First-principles data

AlCrLa<sub>3</sub>S<sub>7</sub> (P6<sub>3</sub>) was studied in DFT (r2SCAN), where its theoretical energy band gap equals 0.37 eV.

Within r²SCAN+rVV10, the (1 0 0) Ba<sub>8</sub>CuGa<sub>2</sub>N<sub>8</sub>Zn surface (C2/m) is found to have a surface energy of 0.69 J/m².

Within DFT (r2SCAN), Sc10TaNb9O40 (C2) is found to have an electronic part of the relative permittivity (ε<sub>el</sub>) of 5.17, a lowest optical phonon frequency at Γ of 61 cm^-1, a highest optical phonon frequency for q → 0 including the nonanalytic term of 842 cm^-1 and a mean infrared-active phonon frequency of 95 cm^-1.

Within DFT (r2SCAN), MgP2N4 (I-42d) is found to have a net magnetic moment μ of 0.00 Bohr magnetons per atom.